The (111) surface plane of Mn₂CoAl₂B₂ (Cmmm) was studied in DFT-r2SCAN, where its workfunction equals 4.78 eV.